Calculated properties

At the DFT (r2SCAN) level, W at the Σ13 (31-40)[0001] symmetric tilt grain boundary in hcp Ru (one solute per 0.83 nm² of boundary area) (remark: not checked against measurements; the host has moments that may be an artifact) shows a ΔE_seg,FS from substitutional bulk Ru, minimum-energy site on either fracture surface, negative if bound of -0.35 eV.